Simulation summary

## CuTe2Ti6 [P-62m]
r2SCAN meta-GGA results
average volume per atom: 17.6 A^3/atom

## LiNi4Sc8Zn3 [I4/mmm]
GAM results
average volume per atom: 18.1 A^3/atom

## Bi2Cs5Cu [R-3m]
PET-MAD-S 1.6 (machine-learned potential) results
average volume per atom: 45.6 A^3/atom

## Co3Sn4 [R-3m]
PET-OMat-S (machine-learned potential) results
average volume per atom: 18.5 A^3/atom

## Ge4Ni4TiZr2 [Immm]
MACE-MPA-0 (machine-learned potential) results
average volume per atom: 14.9 A^3/atom

## CsGdSe2 [R-3m]
DFT (PBEsol) results
average volume per atom: 31.9 A^3/atom

## Rh5Ti6V [Cmmm]
r2SCAN meta-GGA results
average volume per atom: 14.6 A^3/atom

## LaBi3In4O12 [Pm]
MACE-MPA-0 (machine-learned potential) results
average volume per atom: 14.3 A^3/atom